Simulation summary

Formula	Space group	System	Theory	Remark	Result
Zr3Mn2Au	P4/mmm, tetragonal	-	HSE06 hybrid DFT	-	DOS within ~0.4 eV of EF 0.438 states/eV per atom
ZrMoSe4	Cm, monoclinic	two-dimensional (2D) nanosheet, 1 layer	rVV10	-	electron affinity 5.61 eV
BaPtBi3	Pmn21	-	r2SCAN meta-GGA	-	formation energy from the elements -0.55 eV/atom
ZnCd3SSeTe2	Pm, monoclinic	-	DFT (PBEsol)	-	harmonic average of the effective mass of holes over crystal directions 0.153 m_0; E_mix (ref. Cd4SSeTe2 and Zn4SSeTe2, both Amm2) 11.37 meV atom⁻¹
PdNiGe	P4/nmm	Sn substituting for Ge, 1 in 8	vdW-DF3-opt1	-	substitution energy E_sub 0.63 eV
Hf4ZrS10	P-3m1	neutral S vacancy (site 2 of 5), 60-atom cell, from the pure elements	HSE06+D3(BJ)	doubtful: it includes the strain energy of another functional's geometry	ΔEf 5.01 eV
LaPdNiSb2	P4/nmm, tetragonal	-	DFT (PBEsol)	-	DOS within ~0.2 eV of EF 0.401 states/eV per atom
Cu2LaSbO2SSe	Imm2, orthorhombic	-	SevenNet-l3i5+D3(BJ) (machine-learned potential)	-	transverse wave speed cT in a polycrystalline solid 2.283 km s⁻¹; θD^el 300.6 K